Relaxed structures from a DFT study of Sc on Si's site next to interstitial O in SiC (P63mc); 4H polytype

They can include metastable forms, forms that only their symmetry keeps from distorting, and reference structures, such as a clean host or a free molecule. Many lattices were held, and may come from another functional. Learned potentials proposed many of the starting structures, and made any amorphous part.

A supercell with the defect (48 C, 1 O, 1 Sc and 47 Si atoms, charge -1), relaxed in r2SCAN:
97
Lattice="9.2337 5.3311 0 -9.2337 5.3311 0 0 5.3311 10.0772" pbc="T T T"
Si 0.006 0.008 -0.001
Si -1.54 2.662 0.044
Si 1.544 2.677 0.005
Si 4.605 2.668 0.006
Si -6.148 5.337 0.007
Si -3.088 5.322 0.007
Si 0.006 5.328 0.004
Si 3.078 5.335 0.004
Si 6.148 5.324 0.001
Si 1.555 7.996 0
Si 4.615 7.996 0.002
C 1.555 2.673 1.878
C -6.157 5.33 1.894
C -3.099 5.337 1.876
C 0.021 5.341 1.875
C 3.079 5.333 1.893
C 6.151 5.31 1.871
C -4.622 7.992 1.887
C -1.536 7.996 1.856
C 1.541 8 1.88
C 4.595 8.001 1.872
C 0.004 10.645 1.869
C -1.542 2.662 1.962
Si 0.054 1.746 2.523
Si -4.616 4.437 2.525
Si 1.54 4.443 2.525
Si 4.612 4.432 2.527
Si -1.537 4.505 2.52
Si -6.148 7.105 2.53
Si -3.078 7.112 2.515
Si 0.002 7.118 2.514
Si 3.069 7.107 2.529
Si 6.091 7.069 2.519
Si -1.541 9.771 2.51
Si 1.543 9.77 2.526
C -1.53 4.705 4.328
C 5.9 6.958 4.318
C 0.229 12.312 4.33
C 1.535 4.44 4.418
C -6.11 7.094 4.416
C -3.086 7.143 4.41
C 3.021 7.1 4.417
C 0.014 7.158 4.406
C -4.652 9.727 4.416
C 1.564 9.748 4.417
C -1.544 9.782 4.41
C 4.627 9.761 4.419
Sc 7.674 7.986 4.854
Si 3.07 5.328 5.034
Si -3.07 5.365 5.023
Si 0.011 5.387 5.025
Si -7.646 7.979 5.026
Si -4.609 7.987 5.039
Si -1.54 8.007 5.031
Si 1.532 8.007 5.039
Si 4.569 7.964 5.033
Si -3.129 10.634 5.03
Si 0.03 10.65 5.024
Si 3.087 10.657 5.034
O 8.438 8.447 6.633
C 0.088 5.453 6.935
C -4.58 7.963 6.93
C -1.534 7.992 6.929
C 1.526 8.048 6.931
C 4.507 7.982 6.931
C -3.141 10.573 6.934
C 6.174 10.642 6.928
C -6.149 10.667 6.926
C -0.008 10.683 6.928
C 3.078 10.67 6.926
C 1.681 13.345 6.931
C -1.976 13.074 6.953
Si -1.517 6.218 7.567
Si 1.588 6.302 7.562
Si -3.079 8.839 7.568
Si -6.066 8.89 7.557
Si -0.011 8.898 7.565
Si 3.038 8.907 7.56
Si 6.007 8.868 7.571
Si -1.624 11.431 7.575
Si -4.633 11.544 7.556
Si 4.624 11.538 7.557
Si 1.546 11.576 7.559
Si 0.324 14.405 7.599
C -6.143 8.896 9.45
C 0.02 14.226 9.422
C -1.539 6.22 9.467
C 1.553 6.234 9.459
C -3.075 8.87 9.469
C -0.006 8.881 9.466
C 3.069 8.897 9.453
C 6.12 8.897 9.46
C -1.542 11.511 9.468
C -4.618 11.555 9.451
C 1.54 11.557 9.451
C 4.614 11.552 9.453
Si -1.551 13.319 10.019

A supercell with the defect (48 C, 1 O, 1 Sc and 47 Si atoms, charge -1), relaxed in HSE06:
97
Lattice="9.2337 5.3311 0 -9.2337 5.3311 0 0 5.3311 10.0772" pbc="T T T"
Si -1.54 2.662 0.043
Si 1.544 2.677 0.004
Si 4.604 2.668 0.007
Si -6.148 5.337 0.006
Si -3.088 5.322 0.006
Si 0.006 5.328 0.004
Si 3.078 5.335 0.004
Si 6.148 5.324 0.001
Si 1.554 7.996 0
Si 4.614 7.996 0
C 1.555 2.673 1.877
C -6.157 5.33 1.894
C -3.099 5.337 1.876
C 0.021 5.341 1.875
C 3.079 5.333 1.893
C 6.152 5.31 1.87
C -4.622 7.992 1.888
C -1.536 7.996 1.857
C 1.541 8 1.88
C 4.595 8.001 1.872
C 0.004 10.645 1.869
C -1.542 2.662 1.959
Si 0.054 1.746 2.521
Si -4.617 4.437 2.526
Si 1.54 4.443 2.525
Si 4.613 4.433 2.527
Si -1.537 4.504 2.518
Si -6.149 7.105 2.53
Si -3.078 7.112 2.515
Si 0.002 7.118 2.514
Si 3.069 7.107 2.529
Si 6.092 7.069 2.517
Si -1.541 9.771 2.51
Si 1.543 9.77 2.526
C -1.53 4.705 4.328
C 5.902 6.959 4.317
C 0.229 12.312 4.33
C 1.535 4.44 4.418
C -6.109 7.094 4.416
C -3.086 7.143 4.41
C 3.021 7.1 4.417
C 0.014 7.158 4.406
C -4.652 9.727 4.416
C 1.565 9.747 4.417
C -1.543 9.782 4.41
C 4.626 9.761 4.42
Sc 7.673 7.986 4.863
Si 3.071 5.328 5.033
Si -3.07 5.366 5.022
Si 0.011 5.388 5.024
Si -7.645 7.979 5.026
Si -4.609 7.987 5.038
Si -1.539 8.007 5.031
Si 1.532 8.007 5.039
Si 4.568 7.964 5.033
Si -3.129 10.633 5.03
Si 0.031 10.648 5.024
Si 3.086 10.657 5.034
O 8.434 8.446 6.64
C 0.088 5.453 6.935
C -4.58 7.963 6.93
C -1.534 7.992 6.928
C 1.526 8.048 6.931
C 4.506 7.982 6.931
C -3.142 10.573 6.934
C 6.173 10.642 6.928
C -6.149 10.667 6.927
C -0.008 10.682 6.928
C 3.078 10.67 6.926
C 1.681 13.344 6.931
C -1.97 13.077 6.957
Si -1.518 6.218 7.567
Si 1.589 6.302 7.562
Si -3.079 8.838 7.568
Si -6.066 8.89 7.557
Si -0.012 8.898 7.564
Si 3.038 8.908 7.56
Si 6.006 8.867 7.572
Si -1.624 11.43 7.577
Si -4.632 11.544 7.556
Si 4.624 11.538 7.557
Si 1.546 11.575 7.559
Si 0.326 14.406 7.599
C -6.144 8.896 9.449
C 0.02 14.226 9.423
C -1.539 6.22 9.466
C 1.552 6.234 9.458
C -3.075 8.87 9.468
C -0.006 8.881 9.466
C 3.069 8.897 9.453
C 6.12 8.897 9.461
C -1.542 11.511 9.47
C -4.618 11.555 9.451
C 1.54 11.557 9.45
C 4.613 11.552 9.453
Si -1.552 13.319 10.02
Si 0.006 5.339 10.076

A supercell with the defect (48 C, 1 O, 1 Sc and 47 Si atoms, charge -1), relaxed in PBEsol:
97
Lattice="9.2337 5.3311 0 -9.2337 5.3311 0 0 5.3311 10.0772" pbc="T T T"
Si -1.54 2.662 0.046
Si 1.544 2.676 0.004
Si 4.604 2.668 0.008
Si -6.148 5.336 0.008
Si -3.089 5.322 0.005
Si 0.006 5.327 0.004
Si 3.078 5.335 0.006
Si 6.148 5.323 0.001
Si 1.553 7.995 0.001
Si 4.613 7.996 0.001
C 1.554 2.674 1.878
C -6.158 5.331 1.896
C -3.101 5.337 1.875
C 0.022 5.34 1.875
C 3.08 5.333 1.895
C 6.153 5.31 1.871
C -4.622 7.992 1.889
C -1.537 7.995 1.855
C 1.54 8 1.882
C 4.595 8.002 1.873
C 0.003 10.643 1.868
C -1.543 2.662 1.962
Si 0.053 1.746 2.52
Si -4.617 4.437 2.527
Si 1.54 4.443 2.527
Si 4.614 4.433 2.53
Si -1.537 4.504 2.515
Si -6.15 7.105 2.532
Si -3.078 7.111 2.516
Si 0.001 7.117 2.516
Si 3.07 7.108 2.532
Si 6.092 7.069 2.516
Si -1.541 9.77 2.511
Si 1.542 9.771 2.528
C -1.53 4.705 4.326
C 5.903 6.96 4.319
C 0.228 12.312 4.33
C 1.536 4.44 4.419
C -6.111 7.094 4.417
C -3.086 7.141 4.411
C 3.023 7.101 4.418
C 0.014 7.158 4.406
C -4.65 9.728 4.418
C 1.563 9.748 4.418
C -1.544 9.78 4.411
C 4.625 9.762 4.421
Sc 7.676 7.988 4.839
Si 3.073 5.329 5.034
Si -3.073 5.364 5.025
Si 0.013 5.387 5.027
Si -7.647 7.981 5.028
Si -4.609 7.987 5.041
Si -1.54 8.005 5.032
Si 1.532 8.007 5.041
Si 4.571 7.967 5.037
Si -3.125 10.634 5.034
Si 0.027 10.647 5.026
Si 3.085 10.658 5.035
O 8.435 8.456 6.613
C 0.088 5.456 6.934
C -4.579 7.961 6.93
C -1.534 7.992 6.929
C 4.506 7.981 6.932
C 1.525 8.05 6.931
C -3.141 10.574 6.934
C 6.175 10.642 6.928
C -6.149 10.666 6.926
C -0.006 10.681 6.928
C 3.079 10.671 6.927
C -1.966 13.079 6.942
C 1.681 13.342 6.93
Si -1.518 6.218 7.568
Si 1.592 6.304 7.564
Si -3.078 8.837 7.57
Si -6.064 8.891 7.558
Si -0.013 8.898 7.566
Si 3.037 8.91 7.562
Si 6.006 8.869 7.57
Si -1.619 11.43 7.574
Si -4.631 11.545 7.557
Si 4.624 11.537 7.558
Si 1.546 11.574 7.559
Si 0.331 14.409 7.601
C -6.146 8.896 9.45
C 0.016 14.223 9.422
C -1.54 6.22 9.467
C 1.552 6.232 9.459
C -3.075 8.87 9.47
C -0.007 8.88 9.466
C 3.069 8.897 9.454
C 6.12 8.896 9.459
C -1.542 11.511 9.468
C -4.619 11.555 9.451
C 1.54 11.556 9.45
C 4.613 11.552 9.454
Si -1.553 13.317 10.018
Si 0.005 5.338 10.075

A supercell with the defect (48 C, 1 O, 1 Sc and 47 Si atoms, charge -1), relaxed in RPBE:
97
Lattice="9.2337 5.3311 0 -9.2337 5.3311 0 0 5.3311 10.0772" pbc="T T T"
Si -1.54 2.662 0.046
Si 1.544 2.677 0.003
Si 4.605 2.668 0.007
Si -6.147 5.337 0.008
Si -3.088 5.322 0.005
Si 0.007 5.327 0.004
Si 3.078 5.335 0.005
Si 6.149 5.324 0
Si 1.554 7.995 0.001
Si 4.614 7.996 0
C 1.555 2.674 1.877
C -6.157 5.331 1.896
C -3.101 5.337 1.875
C 0.023 5.341 1.874
C 3.08 5.333 1.895
C 6.153 5.309 1.87
C -4.622 7.992 1.889
C -1.537 7.995 1.855
C 1.541 8 1.882
C 4.594 8.002 1.871
C 0.003 10.643 1.868
C -1.543 2.662 1.963
Si 0.054 1.745 2.519
Si -4.617 4.437 2.527
Si 1.54 4.443 2.527
Si 4.614 4.433 2.529
Si -1.537 4.505 2.515
Si -6.15 7.105 2.531
Si -3.078 7.112 2.515
Si 0.001 7.117 2.515
Si 3.069 7.108 2.531
Si 6.091 7.068 2.515
Si -1.541 9.77 2.511
Si 1.542 9.771 2.527
C -1.53 4.707 4.326
C 5.897 6.956 4.316
C 0.23 12.311 4.329
C 1.535 4.44 4.419
C -6.11 7.093 4.416
C -3.086 7.143 4.41
C 3.021 7.1 4.418
C 0.013 7.159 4.406
C -4.652 9.727 4.417
C 1.564 9.748 4.417
C -1.544 9.782 4.411
C 4.627 9.761 4.421
Sc 7.671 7.985 4.839
Si 3.072 5.329 5.034
Si -3.072 5.365 5.024
Si 0.013 5.388 5.026
Si -7.645 7.98 5.027
Si -4.609 7.986 5.04
Si -1.54 8.006 5.032
Si 1.531 8.007 5.041
Si 4.568 7.966 5.035
Si -3.128 10.632 5.033
Si 0.028 10.647 5.026
Si 3.086 10.657 5.034
O 8.436 8.454 6.625
C 0.088 5.458 6.935
C -4.579 7.961 6.93
C -1.534 7.992 6.928
C 4.504 7.981 6.931
C 1.525 8.051 6.931
C -3.143 10.571 6.934
C 6.175 10.642 6.928
C -6.149 10.666 6.926
C -0.007 10.682 6.928
C 3.079 10.671 6.926
C -1.976 13.073 6.946
C 1.684 13.341 6.93
Si -1.518 6.218 7.568
Si 1.592 6.304 7.564
Si -3.078 8.836 7.57
Si -6.063 8.891 7.558
Si -0.013 8.899 7.566
Si 3.037 8.91 7.562
Si 6.003 8.87 7.571
Si -1.621 11.427 7.576
Si -4.631 11.544 7.557
Si 4.625 11.536 7.558
Si 1.546 11.574 7.559
Si 0.335 14.411 7.605
C -6.145 8.897 9.45
C 0.017 14.224 9.425
C -1.54 6.221 9.467
C 1.552 6.233 9.459
C -3.075 8.87 9.47
C -0.007 8.88 9.466
C 3.07 8.898 9.454
C 6.121 8.897 9.459
C -1.541 11.511 9.468
C -4.618 11.555 9.45
C 1.54 11.557 9.45
C 4.614 11.552 9.453
Si -1.552 13.318 10.018
Si 0.005 5.338 10.075
